DFT results

When In7 Mg1 Sr2 (P4̄m2, tetragonal) is calculated with DFT-r2SCAN, the cell parameter a is 4.795 Å and the c is 12.42 Å.